rev-vdW-DF2 predicts that MnBi2Se2Te2 (space group #160) (+2% biaxial strain in the (0001) plane, other dimensions held) has a largest local spin magnetic moment μ_spin of 4.229 Bohr magnetons, a strain-induced change in total energy of 6.688 meV per atom and a mean in-plane stress (negative in compression) of 1.853 GPa. hybrid DFT (HSE06) gives HCrO2 (space group Pnma) a largest local spin magnetic moment μ_spin of 2.480 Bohr magnetons.